Simulation summary

- Ta2Si (ditantalum silicide) (space group I4/mcm), (1 0 1) surface plane, film thickness 7.9 Å: DFT (PBE) nearest-neighbor distance averaged over all atoms 2.585 angstrom, slab thickness between the outermost nuclei 6.290 angstrom, shortest interatomic distance 2.500 angstrom
- AlCu (space group P-6m2), Li substituting for Cu, 1 in 18: optB88-vdW (remark: doubtful: it includes the strain energy of another functional's geometry) energy of substitution -0.22 eV